Calculated properties

formula	symmetry	method	result
Hf2ZrAgN	P4/mmm	r2SCAN	N quadrupolar coupling magnitude 0.047 MHz; highest N NQR frequency 0.035 MHz
Pd7PtAg4	P-1	r2SCAN	number of electrons in occupied 4d states per Pd atom 9.4; occupied Pd 4d band center relative to the Fermi level -2.16 eV; number of electrons in occupied 5d states per Pt atom 9.0; occupied Pt 5d band center relative to the Fermi level -2.64 eV; number of electrons in occupied 4d states per Ag atom 9.8; occupied Ag 4d band center relative to the Fermi level -4.19 eV
HfZrMoCu	F-43m	r2SCAN	ε_2 at 3 eV excluding the intraband (Drude) term 14; ε_2 at 5 eV excluding the intraband (Drude) term 7.5
Cr(SO4)F	C2/c	r2SCAN+U	hole effective mass at 5° from the a axis 3.9 mₑ; hole effective mass along b 4.0 mₑ; valence-band hole effective mass at an angle of 5° to the reciprocal axis c* 20 mₑ
Sr2Pd4AgIn3	P-4m2	r2SCAN	density of states at the Fermi level 0.46 per eV per atom
Ti2TeSe3	Pm	r2SCAN+rVV10	titanium 3d density of states at the Fermi energy per eV per titanium atom 0.54; tellurium 5s density of states at the Fermi energy per eV per tellurium atom 0.005; tellurium 5p density of states at the Fermi energy per eV per tellurium atom 0.10; selenium 4p density of states at the Fermi energy per eV per selenium atom 0.078
SrPdAl11	C2/m	r2SCAN	strontium 4d density of states at the Fermi energy per eV per strontium atom 0.30; palladium 4d density of states at the Fermi energy per eV per palladium atom 0.18; aluminum 3p density of states at the Fermi energy per eV per aluminum atom 0.23
Zr2Ir2Zn	Immm	r2SCAN	bulk modulus K 181 GPa
Pd12Cu3In	P4/mmm	r2SCAN	elastic constant C11 208 GPa; elastic constant C12 155 GPa; elastic constant C13 158 GPa; elastic constant C33 207 GPa; elastic constant C44 68.8 GPa; elastic constant C66 66.2 GPa
Ti6C2O	P42/mnm	r2SCAN	ε_2 at 3 eV excluding the intraband (Drude) term 14; ε_2 at 5 eV excluding the intraband (Drude) term 8.2
NaBi(SO4)2	P21/m	r2SCAN	Bi quadrupolar coupling magnitude 97.5 MHz; highest Bi NQR frequency 14.9 MHz
HfZrO4 (HZO)	P21/c	r2SCAN	effective electron mass at 17° to the ab-plane normal 0.87 mₑ; effective electron mass at 17° to the a direction 1.1 mₑ; electron mass parallel to the b-axis 1.2 mₑ
Pd5CuZn2	Pbam	r2SCAN	ΔH_f -0.36 eV atom⁻¹
Mg(N3)2·6H2O	Fmmm	r2SCAN+rVV10	electron effective mass m_n* (density of states) 4.0 mₑ; electron effective density of states (Nc) at 300 K 2e+20 per cm³; CB1–CB2 separation 0.09 eV; effective hole mass 6.2 mₑ; hole density-of-states effective mass 7.6 mₑ; 300 K effective density of valence-band states N_V 5.2e+20 per cm³
Nb2Fe5SiB2	P4/mbm	r2SCAN	computed E_gap 0.00 eV
Ca2MnRh4Sb3	P-4m2	r2SCAN	density of states at the Fermi level 0.50 per eV per atom
Fe7P4	P-6m2	r2SCAN	number of electrons in occupied 3d states per Fe atom 6.9; occupied Fe 3d band center relative to the Fermi level -2.67 eV; number of electrons in occupied 3p states per P atom 3.8; occupied P 3p band center relative to the Fermi level -5.35 eV
Sr2CaSn6	C2/m	r2SCAN	ratio of absorption cross-section to particle volume for a small sphere suspended in water at wavelengths of 400 to 700 nm 13 μm²/μm³; ratio of absorption cross-section to particle volume for a small sphere suspended in water at wavelengths of 700 to 1350 nm 3.8 μm²/μm³
Ba5Sr4Ca3	P-1	r2SCAN	ΔH_f 0.01 eV atom⁻¹
SrCO3 (strontium carbonate)	C2/m	HSE06	computed E_gap 6.20 eV
KHgSb	P63/mmc	r2SCAN+rVV10	ratio of absorption cross-section to particle volume for a small sphere suspended in water at wavelengths of 400 to 700 nm 9.1 μm²/μm³; ratio of absorption cross-section to particle volume for a small sphere suspended in water at wavelengths of 700 to 1350 nm 3.1 μm²/μm³
CaPt2Ga5	Immm	r2SCAN	unscreened free-carrier plasma energy ħω_p 5.22 eV; smallest principal Drude plasma energy ħω_p 4.72 eV; lowest plasmon frequency 14.52 eV; plasmonic quality factor −ε_1/ε_2 at 633 nm 0.27; solar absorptance of an opaque sample 37 %; fraction of daylight transmitted by a 10-nm-thick film 20 %
HfRh4Zn3	R-3m	r2SCAN	mean ε2 over 800–2500 nm (interband only, no Drude term) 26
Pd12PtSn3	P4/mmm	r2SCAN	number of electrons in occupied 5p states per Sn atom 2.4; occupied Sn 5p band center relative to the Fermi level -4.32 eV